Simulation summary

With ωB97M-V//ωB97X-D3(BJ), we obtain for the AlH⁺ + H dissociation pathway of isolated AlH2⁺ (remark: not checked against measurements) a 0 K dissociation energy of 3.16 eV.
With transition-state theory on optB88-vdW//r²SCAN+rVV10, we obtain for the reaction O-H* + InCp → O-In* + CpH (InCp = (cyclopentadienyl)indium) on a-Al2O3 (7.2 OH/nm²) (A = 1.11 nm², P = 10 Pa) (remark: r2SCAN+rVV10 missed its lab check on sticking probabilities; one patch of a glass that a learned potential made; the adsorbed molecule has a nearly broken bond; the slab has a lower form) an Arrhenius activation energy of the surface reaction starting from the adsorbed state at 250 °C of 0.69 eV and a log10 k_fwd (k_fwd in s⁻¹, adsorbed reactant) at 250 °C of 6.5.
With r²SCAN+rVV10//rev-vdW-DF2, we obtain for SiClF_ads → SiCl_ads + F_ads on silicon-terminated Mo3Si(110) (remark: the same calculation in rev-vdW-DF2 missed its lab check) a forward activation barrier from the adsorbed reactant of 0.72 eV.
With CCSD(T)//PBE0-D3(BJ), we obtain for the gas-phase reaction InCl2(NiPr2) → InHCl2 + iPrN=CMe2 (remark: not checked against measurements) a single-step barrier height in enthalpy at 298 K of 138.9 kJ/mol.
Calculations on an O atom (neighbours Ga at 1.85 Å (which has 3 O), Zn at 1.92 Å (4 O), In at 2.14 Å (6 O); 3.21 Å from the defect) at an O vacancy (charge +1; the missing O was bonded to 1 Ga and 2 Zn; nearest metals Zn at 1.8 Å, Ga at 1.9 Å, Zn at 2.3 Å, Zn at 3.5 Å and Zn at 3.6 Å) in amorphous oxide with a metal composition of In:Ga:Zn = 1:1:4 with LAK on r²SCAN geometries (remark: not checked against measurements; a learned potential made the glass; this form is never the stable one in HSE06) yield an isotropic hyperfine interaction constant of the ¹⁷O nucleus of -25.7 MHz, a principal ¹⁷O hyperfine coupling constant of smallest magnitude of -15.3 MHz, an intermediate-magnitude principal value of the ¹⁷O hyperfine tensor of -15.6 MHz and a ¹⁷O HFC tensor principal value of greatest magnitude of -46.2 MHz.
Calculations on polar orthorhombic (Pca21) Hf0.5Zr0.5O2 with Ti on 6.25% of the cation sites ((001) film at -1% biaxial strain, one quasi-random Hf15Zr15Ti2O64 cell, lowest unconstrained path found for polarization reversal in 32 formula units) with HSE06 on r²SCAN+rVV10 geometries (remark: not checked against measurements; the path passes a structure below both polar states) yield a ΔEsw (switching barrier) of 36.9 meV per formula unit.
Calculations on the second intermediate in the aqueous cleavage of the Ge-O bond of GeCl3-OGeH3 (a cluster model of GeO2) by F⁻ (3 further explicit waters, etchant at 1 mol/L, associative path; at this point: adduct) with ωB97M-V/SMD//B3LYP-D4 yield a WBI of the Ge–O bond to the leaving group of 0.64, an IAO partial charge of the central Ge of 1.33 e, a charge of the departing O atom in the intrinsic atomic orbital basis of -0.92 e and a Wiberg bond order (WBO) of the new germanium–fluorine bond of 0.49.
With HSE06 on r²SCAN geometries, we obtain for a Ga atom (bonded to 4 O at 1.82 to 1.86 Å) (the higher in coupling of 2 such) in amorphous Ga-Zn oxide (Ga:Zn = 5:1) (defect-free, quenched sample 2) (remark: such values missed their lab check; a learned potential made the glass) a C_Q(⁷¹Ga) of 14.5 MHz.